Simulation summary

interstitial Bi impurity in hydrogenated silicon nitride dielectric (amorphous SiN:H, [H] = 20 at.%), cell average, taking the minimum-energy configuration from each cell; HSE06 on r2SCAN geometries (remark: not checked against measurements; the glass is a bond-switching model; the guest binds to a flaw of the glass in some cells); (+3/+2) level relative to the valence band maximum 1.02 eV; (+2/+1) level relative to the valence band maximum 1.58 eV; (+1/0) level relative to the valence band maximum 2.18 eV; (0/−1) level relative to the valence band maximum 2.80 eV
polar orthorhombic (Pca21) Hf0.5Zr0.5O2 with Ga on 12.5% of the cation sites and compensating vacancies on 3.12% of the O sites, (001)-oriented film at +2% epitaxial strain, biaxial, one Hf14Zr14Ga4O62 special quasirandom structure, uniform switching through the Pbcm phase, oxygen ions passing through the cation planes; r2SCAN+rVV10 (remark: the polar phase is strongly distorted; includes an atom's hop to another site); mean distance moved by the anions relative to the cations 0.853 Å; mean effective charge of an anion over its switching displacement -2.05 e
reaction 1/3 Al(CH3)3(g) + 1/3 [CuCl]3(g) → Cu(s) + 1/3 AlCl3(g) + CH3(g); ωB97M(2) with measured sublimation enthalpies (remark: the same calculation in ωB97M-V missed its lab check); ΔH_298K for the reaction 0.84 eV
gas-phase ion-pair formation e⁻ + SbMe2(OSiMe3) → SbMe(OSiMe3)⁺ + CH3⁻ + e⁻; ωB97M-V//ωB97X-D3(BJ) (remark: not checked against measurements); reaction threshold energy from thermochemistry at 0 K 9.54 eV
ordered Mg0.75Cd0.25Te (P-43m), lead replacing magnesium, alloy with ordered site occupancies; r2SCAN+rVV10 with HSE06 band edges (remark: spin-orbit coupling matters here, and is left out; the host's gap may be too narrow); (+1/0) level relative to the valence band maximum 0.88 eV; (+1/0) level's depth below the conduction band minimum 1.87 eV
wurtzite AlN (P63mc), Sc on Al's site next to Zr on Al's site, charge -1, spin 1, about Cs symmetry, nucleus: N with 3 Al at 1.87 to 1.89 Å, 1 Sc at 2.13 Å and 1 Zr at 2.71 Å, 2.71 Å from the atom with the most spin; HSE06; atomic p spin population ρp (PAW sphere) 0.002 electrons
CH3CH2OH* → CH2CH2OH* + H* on Rh(111) precovered with 3.0 PF3/nm², 1.01 nm² surface supercell; r2SCAN+rVV10//rev-vdW-DF2 (remark: the same calculation in rev-vdW-DF2 missed its lab check on clean surfaces' barriers; any barrier to entering the layer is left out; the slab's lower magnetic state isn't used); TS energy vs. gas-phase reactant -0.48 eV
In-Ga-Zn oxide (amorphous, 4:2:3 metal atomic ratio), O atom (bonded to 3 In and 1 Ga; 2.70 Å from the defect) at an O vacancy holding one H (charge -1; as H on metal; the missing O was bonded to 2 In and 1 Ga; nearest metals In at 1.8 Å, In at 1.8 Å, Ga at 2.1 Å, In at 3.1 Å and Ga at 3.2 Å); LAK on r2SCAN geometries (remark: such values missed their lab check; a learned potential made the glass; it may ionize in a larger cell; metals trap two of the electrons, and in HSE06 such forms are almost never as stable as charge +1); ¹⁷O quadrupolar coupling constant C_Q -2.32 MHz
alpha-quartz GeO2 (P3_121), aluminum replacing germanium paired with fluorine replacing oxygen, energetically preferred configuration in each charge state; HSE06 (remark: not checked against measurements); Ω_rel at q = 0 5.0 Å³; rate of change of formation energy with (001) in-plane biaxial tensile strain at charge 0 -19 meV/%; lowest slope of formation energy vs. tensile strain among defect orientations, uniaxial stress along [100], charge 0 -19 meV/%; strain derivative of the defect formation energy for uniaxial stress along [100] (tensile strain positive), charge state 0, maximum over defect orientations 3 meV/%
orthorhombic Sb2Se3 (Pnma), titanium interstitial defect; r2SCAN+rVV10 with HSE06 band edges (remark: a lower state may be missing; less sure for a partly filled d or f shell; a charge may not be stable); (+4/+3) level relative to the valence band maximum 0.81 eV; (+4/+3) level's depth below the conduction band minimum 0.60 eV; (+3/+2) level relative to the valence band maximum 1.00 eV; (+3/+2) level's depth below the conduction band minimum 0.41 eV; (−1/−2) level relative to the valence band maximum 1.35 eV; (−1/−2) level's depth below the conduction band minimum 0.06 eV
N2O* → N2* + O* on Mo(110) precovered with 4.5 N(CH3)2/nm², 1.12 nm² surface supercell; rev-vdW-DF2 (remark: this method missed its lab check on clean surfaces' barriers; the barrier may be far too high, as the path may not begin at the reactant's lowest pose; the barrier may be far too high, as the top wasn't joined to the reactant; no saddle, as the path falls straight to the products); E_max(proposed path) − E(separately adsorbed products) 3.68 eV
amorphous Ga-Zn mixed oxide with a molar Ga-to-Zn ratio of 2:1, 13 O atoms (those within 4 Å of the defect) at an O vacancy holding one H (charge -1; as H on metal; the missing O was bonded to 3 Ga; nearest metals Ga at 1.5 Å, Ga at 1.7 Å, Ga at 2.1 Å, Zn at 3.6 Å and Ga at 3.6 Å); r2SCAN (remark: not checked against measurements; a learned potential made the glass; metals trap two of the electrons; without the cell's charged background, about 0.2 eV higher per unit of positive charge); mean initial-state ΔEB(O 1s) relative to the same atoms with no defect -0.19 eV
reaction Ni(CH2CHCH2)(Cp)* → Ni(CH2CHCH2)* + (Cp)* on Ni/Si-terminated NiSi(111) precovered with 2.6 H per nm², 1.16 nm² surface supercell; optB88-vdW//rev-vdW-DF2 (remark: the same calculation in rev-vdW-DF2 missed its lab check on clean surfaces' barriers; the barrier may be too high, as the path starts above the reactants' lowest state; the layer rearranges into a higher form than its reference, and a lower one may exist; DFT didn't follow the whole path); TS energy vs. gas-phase reactant -0.75 eV
HfO2 (Pca2_1), aluminum replacing hafnium paired with nitrogen replacing oxygen, charge +1, spin 1/2, on the O site with 3 Hf at a mean 2.10 Å, about C1 symmetry, nucleus: Hf with 7 O at 2.05 to 2.27 Å, 3.06 Å from the atom with the most spin; HSE06 (remark: the electron may be partly the host's own; the isotropic part lacks core polarization); ¹⁷⁷Hf principal hyperfine coupling constant (smallest in magnitude) 24.3 MHz; intermediate-magnitude principal value of the ¹⁷⁷Hf hyperfine tensor 24.5 MHz; principal component of A(¹⁷⁷Hf) with the largest absolute value 31.0 MHz
unsupported (0001) nanosheet of 6 cation layers taken from the wurtzite polymorph of ZnO (P6_3mc), (2×2) surface cell of 36 Å², Cl⁻ added to the positive face and H⁺ to the negative face, 4 of each; r2SCAN+rVV10 (remark: not checked against measurements); effective coordination number CN_eff for cation plane 1, starting from the surface with positive polarization charge 4.1; effective coordination number CN_eff for cation plane 2, starting from the surface with positive polarization charge 4.0; effective coordination number CN_eff for cation plane 3, starting from the surface with positive polarization charge 4.0; effective coordination number CN_eff for cation plane 4, starting from the surface with positive polarization charge 4.0; effective coordination number CN_eff for cation plane 5, starting from the surface with positive polarization charge 4.0; effective coordination number CN_eff for cation plane 6, starting from the surface with positive polarization charge 3.1
Mo2C (Pbcn), Mg solute, element-rich limits at μi = μi(pure element) or where a vacancy formation energy reaches zero, other compounds neglected; r2SCAN (remark: this method missed its lab check); Q (V_Mo mechanism, equilibrium, Mo-rich, from the most stable site) 5.09 eV; C-rich equilibrium activation enthalpy of diffusion via V_Mo, with its most stable site as the zero of energy 4.84 eV
V_O–NH complex near the o-Hf0.5Zr0.5O2(100)/a-Al2O3 interface, z = 0.0 Å into amorphous Al2O3, with z = 0 at interface 1; HISS (remark: one site in one model; a lower structure may be missing; not checked against measurements); binding energy (positive if bound) relative to a free NH radical (Fermi level at mid-gap of orthorhombic Hf0.5Zr0.5O2) 2.94 eV
the aqueous cleavage of the Si-Si bond of Si(OH)F-Si on an edge of a ten-atom cage cut from silicon and capped with H, as on a (100) face (a cluster model of silicon) by HF with H3O⁺, 3 further explicit waters, etchant at 1 mol/L, its parts already together, associative path; ωB97M-V/C-PCM//B3LYP-D4 (remark: this method missed its lab check; in ωB97M-V/SMD it lies below a neighboring minimum, so is no barrier from that side); Gibbs free energy change at 25 °C from the separated reactants to the third transition state (2 H transfers) 88.6 kJ mol⁻¹
a shorted capacitor of wurtzite Zn0.67Mg0.33O (0001) between Rh(111) electrodes, 8 cation planes thick, ordered alloy with zigzag chains of the rarer cation, fcc Rh strained to fit the film, abrupt single-domain model; r2SCAN+rVV10 (remark: this method missed its lab check; a band edge is near the Fermi level in r2SCAN+rVV10, so carriers may spill into the film; includes any change in the interface's bonding); change in electron Schottky barrier height on polarization reversal (P away from minus toward the electrode) -0.56 eV; effective screening length λ -0.029 Å
amorphous In-Ga mixed oxide with a molar In-to-Ga ratio of 1:2, In atom (with a share of the trapped electrons; neighbours O at 2.09, 2.15, 2.16 and 2.45 Å; nearest metal Ga at 2.54 Å; 2.69 Å from the defect) at an O vacancy holding one H (charge -1; as H on metal; the missing O was bonded to 3 In and 1 Ga; nearest metals Ga at 1.8 Å, In at 2.2 Å, In at 2.4 Å, In at 2.7 Å and Ga at 2.8 Å); r2SCAN (remark: not checked against measurements; a learned potential made the glass; metals trap two of the electrons, and in HSE06 such forms are almost never as stable as charge +1; includes a lasting rearrangement of the glass; without the cell's charged background, about 0.2 eV higher per unit of positive charge; with the core hole its sign may differ); initial-state contribution to the In 1s binding energy shift from the average over In atoms in the defect-free film -0.24 eV; initial-state In 1s core-level binding energy shift relative to the same atom in the defect-free structure -0.51 eV
In-Ga-Zn oxide (amorphous, 2:3:1 metal atomic ratio), Ga atom (bonded to 4 O; 2.57 Å from the defect) at an O vacancy holding two H (charge +2; as one H on metal and a hydroxyl; the missing O was bonded to 2 In and 1 Ga; nearest metals Ga at 1.8 Å, In at 2.1 Å, In at 2.5 Å, Ga at 2.9 Å and Zn at 3.1 Å); LAK on r2SCAN geometries (remark: such values missed their lab check; a learned potential made the glass); nuclear quadrupole coupling constant C_Q of ⁷¹Ga -10.7 MHz
In2O3 with an amorphous structure, In atom (bonded to 6 O at 2.12 to 2.33 Å), defect-free, melt-quenched sample 5; HSE06 on r2SCAN geometries (remark: such values missed their lab check, which had only other elements; a learned potential made the glass); ¹¹⁵In quadrupole coupling C_Q (eQV_zz/h) 129 MHz
Si-Si bond oxidation of Si(OH)3-Si(SiH3)(GeH3)2 (SiGe cluster model) by peracetic acid in aqueous solution, 3 additional explicit water molecules, 1 M etchant, stepwise oxidation; PBE0-D3(BJ)/SMD//B3LYP-D4 (remark: this method missed its lab check); G_rel of the reactant complex (RC) at 25 °C, with the infinitely separated reactants set to zero 7.7 kJ mol⁻¹; Gibbs free energy of the first transition state (Si-O bond formation and H transfer) relative to the separated reactants at 25 °C 74.9 kJ mol⁻¹; Gibbs free energy of the first intermediate (adduct) relative to the separated reactants at 25 °C 58.6 kJ mol⁻¹; Gibbs energy ΔG of the 2nd intermediate (addition complex) relative to the infinitely separated reactants at 25 °C 41.7 kJ mol⁻¹; Gibbs energy of the third transition state relative to the separated reactants (Si-O forming, Si-Si breaking, O-O breaking and H transfer, 25 °C) 56.9 kJ mol⁻¹; Gibbs free energy of the product complex relative to the separated reactants at 25 °C -489.4 kJ mol⁻¹
SiH3(NiPr2) on clean Cu2O(111), coverage 0.81 × 10¹⁴ cm⁻², molecular state; r2SCAN+rVV10 (remark: not checked against measurements; at best metastable, as a reacted form is lower in r2SCAN+rVV10); energy of adsorption, negative when adsorption is favorable -1.40 eV
TaN (P-62m), Pd on N's site; optB86b-vdW on r2SCAN geometries (remark: not checked against measurements; may not be converged with the cell's size); heat of solution of palladium (references: bulk Pd, N2) 7.90 eV
ZrSiO4 (I41/amd), F on O's site next to interstitial H, charge -1, spin 1/2, about C1 symmetry, nucleus: H with 1 Si at 1.46 Å, part of the defect, 2.7 Å from the atom with the most spin; r2SCAN on HSE06 geometries; isotropic ¹H HFCC a_iso -7.56 MHz; ¹H dipolar hyperfine coupling T (A∥ = a_iso + 2T) 5.61 MHz; site spin magnetisation (Voronoi-cell integration) 0.045 electrons
wurtzite BeO, lanthanum replacing beryllium, q = +1, defect density 1×10²⁰ cm⁻³, without phonon-carrier scattering; HSE06 (partly with r2SCAN force constants) + T-matrix and Boltzmann transport (remark: the same calculation in r2SCAN missed its lab check on dopants that give free carriers); ⟨τph-def⁻¹⟩ at 3 THz (mass difference only) 41 ns⁻¹; ⟨τph-def⁻¹⟩ at 4 THz (mass difference only) 690 ns⁻¹; ⟨τph-def⁻¹⟩ at 6 THz (mass difference only) 110 ns⁻¹; ⟨τph-def⁻¹⟩ at 8 THz (mass difference only) 55 ns⁻¹; ⟨τph-def⁻¹⟩ at 12 THz (mass difference only) 48 ns⁻¹; ⟨τph-def⁻¹⟩ at 16 THz (mass difference only) 67 ns⁻¹
near-interface V_Ge for HfO2/SiO2 on Si0.75Ge0.25(001) with the in-plane lattice constant of Si, 1.7 Å into Si0.75Ge0.25 from interface 4, lower (001) face of Si0.75Ge0.25 against SiO2, site bonded to 4 Si; HSE06 (remark: one site in one model; one charge is only metastable; the defect moves or rebonds away from this site; includes a wider rearrangement of the stack; its rebonding leaves an atom further out short of a bond; not converged with the cell's size; this method missed its lab check; includes rebonding); mass-weighted structural difference between the equilibrium geometries in charge states +2 and 0 12.1 amu^½ Å
CH3-precovered (5.9 nm⁻²), Si-terminated Mo3Si(110) with adsorbed MoCl5, 1.35 nm² surface supercell; rev-vdW-DF2 (remark: this method missed its lab check on clean surfaces; the layer rearranges into a higher form than its reference, and a lower one may exist); Ead (negative = bound) -2.37 eV
MgO (Fm-3m), B on Mg's site next to F on O's site, charge -1, spin 1/2, about Cs symmetry, nucleus: O with 5 Mg at 1.95 to 2.06 Å, 2.56 Å from the atom with the most spin, mean of 2 alike; r2SCAN on HSE06 geometries (remark: in a test radical the isotropic part was over 25% off the all-electron value); ¹⁷O isotropic hyperfine coupling constant -20.5 MHz; electron–nuclear dipolar coupling constant T for ¹⁷O (A∥ = A_iso + 2T) -3.42 MHz
tetragonal (P42/nmc) ZrO2 with Ge on 3.12% of the cation sites and Ce on 3.12% of the cation sites, stress-free, one quasi-random Zr30GeCeO64 cell; PBEsol (remark: not checked against measurements); direction-averaged optical permittivity 5.64
hydroxylated α-Al2O3(0001) slab bearing 15.3 bridging OH per square nanometer of surface, band of the Al-O stretch of OH bonded to two Al (mixed with the Al-O stretch of OH bonded to two Al and Ru; one mode per cell) at the reacting site after the step O-H* + Ru(EtCp)2 → O-Ru(EtCp)* + EtCpH, 1.4 nm² supercell; rev-vdW-DF2 (remark: the product may have lower forms); mean bond length ⟨r⟩ of the stretching bonds 1.835 Å